Relaxed structures from a DFT study of the gas-phase ligand exchange ReCl5 + BH3 → ReHCl4 + BH2Cl

They can include metastable forms and fragments. Learned potentials proposed many of the starting structures.

The products' complex (1 B, 5 Cl, 3 H and 1 Re atoms, triplet), relaxed in ωB97X-D3(BJ):
10
pbc="F F F"
Re 0.286 -0.986 0.268
Cl -1.139 -2.706 0.077
Cl 1.489 1.123 0.484
Cl 1.264 -1.77 2.115
Cl -1.275 2.449 0.426
Cl 0.964 -1.183 -1.897
B -0.108 1.463 -0.473
H -0.709 0.202 -0.551
H 0.102 1.686 -1.62
H -0.875 -0.278 1.17

An intermediate (1 B, 5 Cl, 3 H and 1 Re atoms, triplet), relaxed in ωB97X-D3(BJ):
10
pbc="F F F"
Re 0.402 -0.159 0.895
Cl 0.799 1.542 2.326
Cl 1.174 -1.767 2.225
Cl 2.252 0.382 -0.256
Cl -0.187 -1.653 -0.92
Cl -1.77 -0.125 1.464
B -0.642 0.131 -1.466
H 0.094 0.492 -2.331
H -0.295 0.906 -0.42
H -1.827 0.251 -1.517

The reactants' complex (1 B, 5 Cl, 3 H and 1 Re atoms, triplet), relaxed in ωB97X-D3(BJ):
10
pbc="F F F"
Re -0.969 0.949 0.637
Cl -1.195 2.606 2.178
Cl -0.598 -0.526 2.21
Cl 0.69 1.997 -0.325
Cl -0.789 -0.755 -0.967
Cl -3.02 1.27 -0.079
B 1.346 -1.35 -0.918
H 1.605 -1.057 0.221
H 1.185 -2.513 -1.172
H 1.746 -0.62 -1.785
